First-principles data

WC run on ScNi2Au in P4/mmm (remark: doubtful) finished: density of states within about 0.4 eV of the Fermi level = 0.374 states/eV per atom
HSE run on Mg2Pd5Al(100) in Pbam, no. 55, thickness t = 8.1 Å finished: computed band gap = 0.00 eV